Calculated properties

Calculations on the initial uptake of tricarbonyl(trimethylenemethane)ruthenium after the inhibitor 2,2,6,6-tetramethyl-3,5-heptanedione (enol) (100 Pa; a layer with a one-molecule gap in each cell wherever it stays) on bare Ru(0001) vs. methylated amorphous SiO$_2$ standing in for SiOCH, σ(Si-CH$_3$) = 2.8 nm⁻², σ(OH) = 1.4 nm⁻² (precursor partial pressure 10 Pa) with transition-state theory on r2SCAN+rVV10 (no better than guessing on published processes) (remark: this method missed its lab check on sticking probabilities; first steps on ideal surfaces, not a film's selectivity; one patch of a glass that a learned potential made; the limits are for a further step that takes 1 s or no time; the slab may have a lower form; this approach missed its lab check on selectivity; uptake on Ru(0001) is rough; uptake on SiOCH may be too low) yield a lower limit of the common logarithm of the Ru(0001)-to-SiOCH uptake-rate ratio at 250 °C of 9.7, a lower limit of the common logarithm of the Ru(0001)-to-SiOCH uptake-rate ratio at 350 °C of 8.9, an upper limit of log10(R_Ru(0001)/R_SiOCH) for uptake at 250 °C of 11.1 and an upper limit of log10(R_Ru(0001)/R_SiOCH) for uptake at 350 °C of 12.2.